Simulation summary

Crystal & Space group & System & Method & Remark & Result \\
\hline
ZrS$_{2}$ under SnSSe (S-Sn-Se from the bottom), AbC AcB-stacked bilayer & - & bottom-up stacking notation, uppercase anions, strained into a commensurate 1×1 cell & optB86b-vdW & not checked against measurements & calculated band gap 0.77 eV \\
hexagonal 4H-SiC(11$\bar{2}$0), initially bare, with F adsorbed at 22.4 per nm² & - & removal of one surface atom as SiF3(g), in-plane supercell area: 1.07 nm2 & RPBE//r2SCAN+rVV10 & not checked against measurements; a rebuilt layer, which a real surface needn't reach; an upper bound & removal energy (at the easiest site found, with any ligands taken from the surface) 2.24 eV \\
In-Ga-Zn oxide (amorphous, 3:1:2 metal atomic ratio) & - & O atom (bonded to 3 In and 1 Zn; 2.71 Å from the defect) at an O vacancy with one H 2.1 Å away (charge -1; as H on metal; the missing O was bonded to 3 In; the metals nearest to the vacant site are In at 1.8 Å, In at 2.1 Å, In at 2.5 Å, In at 3.7 Å and In at 3.7 Å) & LAK on r2SCAN geometries & such values missed their lab check; a learned potential made the glass; the structure isn't a minimum in HSE06; it may ionize in a larger cell; metals trap two of the electrons, and in HSE06 such forms are almost never as stable as charge +1 & quadrupole coupling C_Q of ¹⁷O 1.31 MHz \\
Nb$_{2}$N (diniobium nitride) & P$\bar{3}$1m, trigonal & vacancy-mediated bismuth diffusion, on the Nb sublattice, in a pair with one Nb vacancy & PBEsol on r2SCAN geometries & not checked against measurements; activation energies built on it missed their lab check & migration barrier (within the (001) plane) 4.30 eV; upper bound on the migration barrier (in all three dimensions) 4.63 eV; top of the highest hop in which the guest moves (above the lowest guest-vacancy pair) 4.30 eV \\